First-principles data

Within r²SCAN, FePd (Pm-3m) (remark: not the ground state) is found to have an atomic volume of 14 Å^3/atom.
Within GGA-PBEsol, hcp cobalt (P6<sub>3</sub>/mmc, No. 194) (+2.4% (0001) biaxial strain, out-of-plane dimension fixed) is found to have a lowest Γ-point phonon frequency excluding acoustic modes (imaginary reported as negative) of 152.0 cm-1.
tetragonal ScInN<sub>2</sub> (P4/mmm, No. 123) was studied in r²SCAN, where its atomic volume equals 12 Å^3/atom.
cubic Rb<sub>3</sub>NaMg<sub>4</sub>F<sub>12</sub> (Im-3m, No. 229) ((111) biaxial strain, ε = +0.75%) was studied in GGA-PBE, where its E<sub>strained</sub> − E<sub>unstrained</sub> equals 0.868 meV per atom and its ⟨σ<sub>∥</sub>⟩ (tension positive) equals 1.029 GPa.
TiTaAl6 (P4/mmm) (+0.5% biaxial strain in the (001) plane) was studied in GGA-PBE, where its cell parameter a equals 3.868 angstrom, its c-axis lattice parameter equals 8.606 angstrom, its crystallographic density D<sub>x</sub> equals 5.038 g/cm3, its mean nearest-neighbour distance equals 2.735 angstrom, its minimum first-shell distance around Al equals 2.735 angstrom and its distance from aluminum to the furthest atom in its first coordination sphere equals 2.901 angstrom.
CuAu-ordered GaAlN<sub>2</sub> (P-4m2, No. 115) ((110) biaxial strain, ε = -1.5%) was studied in PET-OMat-S (machine-learned potential), where its atomic volume equals 11 Å^3/atom.
Within GGA-PBEsol, a two-dimensional structure of gallium selenide is found to have a VBM depth below vacuum of 5.9 eV.
rhombohedral Co<sub>2</sub>Ni<sub>2</sub>Cu (R-3m, No. 166) ((0001) biaxial strain, ε = +1.5%) was studied in GGA-PBEsol, where its atomic volume equals 11 Å^3/atom.